Computed values

* diamond cubic Si (Fd-3m), Sb on Si's site next to Se on Si's site, charge 0, spin 1/2, about C3v symmetry, nucleus: Sb with 3 Si at 2.54 to 2.55 Å, part of the defect, 3.94 Å from the atom with the most spin: DD-PBE0 on HSE06 geometries (remark: probably depends on the cell's size) C_Q(¹²¹Sb) 214 MHz, spin density integrated over the atom's Voronoi cell 0.007 electrons
* Sr adatom on free-standing O-doped 1H-MoS2 monolayer (one upper-face S replaced by O), at the top of the penetration barrier: r²SCAN+rVV10 height above the mid-plane of the sheet -0.19 Å, Bader charge on the Sr atom 1.24 e, local magnetic moment on the Sr atom from Hirshfeld partitioning 0.00 μ_B, net spin moment 0.0 μ_B, minimum Sr–O separation 2.17 Å, minimum Sr–Mo separation 2.38 Å
* a-InZnO (In:Zn = 1:5), In atom (with a share of the trapped electrons; neighbours O at 2.06, 2.15 and 2.33 Å; nearest metal Zn at 2.61 Å; 5.18 Å from the defect) at interstitial H (charge -1; as a hydroxyl; nearest metals Zn at 2.3 Å, Zn at 2.3 Å, Zn at 2.5 Å, Zn at 2.5 Å and In at 2.6 Å): LAK on r²SCAN geometries (remark: such values missed their lab check, which had only other elements; a learned potential made the glass; it may ionize in a larger cell; metals trap two of the electrons, and in HSE06 such forms are almost never as stable as charge +1) ¹¹⁵In quadrupolar coupling constant C_Q -384 MHz, EFG asymmetry parameter η 0.56
* clean Ni(111), ordered monolayer of the phosphonic acid C11H23O3P (R-PO(OH)2 → RPO3H* + ½ H2, R = undec-10-enyl), 4.81 molecules/nm², 1 per cell: rev-vdW-DF2 (remark: not checked against measurements; uncertain by about 0.2 μB) change in spin moment of the ferromagnetic slab upon adsorption 0.2 μB per molecule